Calculated properties

| crystal | symmetry | theory | remark | avg. NN distance r<sub>NN</sub> [Å] | cell length b [Å] | ⟨d<sub>NN</sub>⟩ (Ge site, 4-fold coordination) [Å] |
|---|---|---|---|---|---|---|
| GeO<sub>2</sub> | Fddd | PBEsol | doubtful | 1.731 | 10.16 | 1.736 |